Simulation summary

[r2SCAN+rVV10] TaFeB₄ (P6/mmm, no. 191), (112̄0) face, 6.2 Å thick film: spin polarisation near the Fermi level = 1.78 %, largest spin moment on one atom = 2.045 μB
[r2SCAN+rVV10] Ti2ZrMoTe8 (P2/m), sheet, 1 layer (remark: not the ground state; doubtful): spin polarisation near the Fermi level = 36.57 %
[r²SCAN] MnFeIrAl (R3m), Zn substituting for Ir, 1 in 8 (remark: doubtful: the run may have ended in a false, metastable or unconverged electronic or spin state): spin polarisation near the Fermi level = -25.79 %, net spin moment of the cell = 17.33 μB
[r²SCAN] Co5PdNi6 (Cmmm), (010) surface, 15.7 Å film (remark: doubtful): spin polarisation near the Fermi level = -63.89 %
[r²SCAN] La₅CuBi₃ (P6₃/mcm, no. 193), Gd at the La position (8-fold site), substituted fraction x = 1/20: spin polarisation near the Fermi level = 7.72 %, largest spin moment on one atom = 7.813 μB
[r²SCAN] Hf₄Co₇Ge₆ (Im3̄m, no. 229), Nb at the Hf position, substituted fraction x = 1/8: spin polarisation near the Fermi level = 16.98 %, net spin moment of the cell = 14.77 μB, largest spin moment on one atom = 1.299 μB
[GGA-PBEsol] Mn₄FePtNi₄, thin (110)-oriented layer, about 9 Å thick, orientation given in the ordered crystal's axes, with palladium in place of the outermost manganese (remark: doubtful): spin polarisation near the Fermi level = -27.04 %
[r2SCAN+rVV10] FeCo₃Ge (Cmcm, no. 63), (001) face, 4.0 Å thick film (remark: doubtful): spin polarisation near the Fermi level = -27.80 %
[HSE] Hf2Ti2VN5 (R-3m), P substituting for N (next to 6 Hf), 6.67% P: spin polarisation near the Fermi level = -12.24 %, net spin moment of the cell = 4.512 μB, largest spin moment on one atom = 1.602 μB
[r2SCAN+rVV10] TlMnVBr₆ (P312, no. 149): spin polarisation near the Fermi level = 99.99 %, largest spin moment on one atom = 4.551 μB
[r²SCAN] ZrIrCoZn (F4̄3m, no. 216), Pt at the Ir position, substituted fraction x = 1/8: spin polarisation near the Fermi level = -8.34 %, largest spin moment on one atom = 1.108 μB
[r²SCAN] HoIn3 (Pm-3m), (111) surface, 5.3 Å film: spin polarisation near the Fermi level = -55.57 %, largest spin moment on one atom = 3.579 μB
[GGA-PBEsol] CoCu₃Ni (Cm, no. 8): spin polarisation near the Fermi level = -61.14 %, shear modulus (Hill average) = 74.22 GPa, Young's modulus (Hill average) = 197.0 GPa, highest zone-centre vibration of the computed cell = 266.6 cm⁻¹, largest spin moment on one atom = 1.553 μB, Poisson's ratio (Hill average) = 0.327
[r²SCAN] LaCoBC (P4/nmm, no. 129), (001) face, 7.7 Å thick film (remark: doubtful): spin polarisation near the Fermi level = -67.07 %
[vdW-DF-C09] FePd3Cu (Cmcm), (110) surface, 7.6 Å film (remark: doubtful): spin polarisation near the Fermi level = -55.94 %
[GGA-PBEsol] NiAg₂Cu₅ (R3m, no. 160), Cd at the Ag position (next to 6 Ag and 6 Cu), with 25% cadmium (remark: doubtful): spin polarisation near the Fermi level = -5.77 %, net spin moment of the cell = 0.181 μB, largest spin moment on one atom = 0.111 μB
[GGA-PBEsol] MnAgAl₂ (P4/mmm, no. 123), (110) face, 3.9 Å thick film: spin polarisation near the Fermi level = -24.42 %, largest spin moment on one atom = 3.067 μB
[HSE] RuRh₈, thin (100)-oriented layer, approximately 8 Å thick, {110} in cubic notation, with nickel replacing the outermost rhodium: spin polarisation near the Fermi level = -22.78 %, largest spin moment on one atom = 1.628 μB
[HSEsol] HfIrCoIn (F4̄3m, no. 216), (110) face, 4.5 Å thick film: spin polarisation near the Fermi level = -4.24 %, largest spin moment on one atom = 1.645 μB
[GGA-PBEsol] SrCeI₄ (C2/c, no. 15): spin polarisation near the Fermi level = 84.29 %, largest spin moment on one atom = 1.241 μB
[r²SCAN] FePd8CuNi (Cm): spin polarisation near the Fermi level = -44.65 %, largest spin moment on one atom = 3.609 μB, energy of mixing from FePd8Cu2 and FePd8Ni2 in the C2/m structure = 1.722 meV/atom
[GGA-PBEsol] Co2NiCu3 (P3m1), (11-20) surface, 4.9 Å film (remark: doubtful): spin polarisation near the Fermi level = -68.70 %
[GGA-PBEsol] CrNi₇ (P4/mmm, no. 123), neutral vacant Ni site (site 2 of 3), calculated in a cell of 32 atoms (remark: doubtful): spin polarisation near the Fermi level = -30.79 %
[GGA-PBEsol] Mn7Fe (Fm-3m), neutral Fe vacancy, 32-atom cell (remark: doubtful: the result may have an error that comes from the set-up or the analysis): spin polarisation near the Fermi level = 4.52 %, net spin moment of the cell = 0.695 μB